First-principles data

| Compound | Symmetry | Method | Result |
|---|---|---|---|
| Sc₅Ga₂Sn₂ | Cmce | r2SCAN meta-GGA | Im ε_inter at ħω = 3 eV 11; Im ε_inter at ħω = 5 eV 9.7 |
| Sc2Pd6Al | R-3m | r2SCAN meta-GGA | Im ε_inter at ħω = 3 eV 15; Im ε_inter at ħω = 5 eV 5.9 |
| IrBe5 | F-43m | r2SCAN meta-GGA | Im ε_inter at ħω = 0.5 eV 25; Im ε_inter at ħω = 0.75 eV 36; Im ε_inter at ħω = 1 eV 16; Im ε_inter at ħω = 1.25 eV 5.1; Im ε_inter at ħω = 1.5 eV 4.1; Im ε_inter at ħω = 2 eV 1.7 |
| TaCoRh₂ | P4/mmm | r2SCAN meta-GGA | Im ε_inter at ħω = 3 eV 31; Im ε_inter at ħω = 5 eV 9.7 |